First-principles data

Q: What does r²SCAN+U give for Cu1 F12 K4 Zn3 in I4/mmm?
A: The volume is 13 Å³ per atom.

Task: estimate the r²SCAN result for In5 Ir1 Th1 in P4/mmm.
Answer: volume 24 Å³ per atom